PET-OMat-S+D3(BJ) (machine-learned potential) gives AuAgK₂S₂ (C2/m, no. 12) a volume of 26 A^3/atom.
DFT-HSE06 predicts that FeV₂(101̄0) (P3̄m1, no. 164) (14.0 Å film) has a WF of 4.0 eV.
DFT (LDA) predicts that neutral V(Ta) (site 1 of 3) in Nb₃Ta₃AsP₅ (Cm, no. 8) (36-atom cell) (remark: doubtful) has a net spin magnetization integrated over the cell of 0.354 μ_B and a maximum site-projected spin moment of 0.038 μ_B.
DFT-r2SCAN predicts that Sn substituting for Zn in ZnGeO3 (Pnma) (1 in 8) has an energy of substitution of 3.2 eV.